crystal  symmetry  case  method  remark  highest Γ-point phonon frequency [1/cm]
D022 Al3Ti  -  -  EAM (force field)  doubtful: it relaxed to a cell whose proportions differ from the given one's by over 8%; without LO-TO splitting  286
Ga3AlP2N2  Cmm2  -  r²SCAN  without LO-TO splitting  559
VTaSi2Sb2  P4mm  -  r²SCAN  without LO-TO splitting  386
CdAgNaGeSe4  I-4  +1% [100] uniaxial strain  PBEsol  without LO-TO splitting  270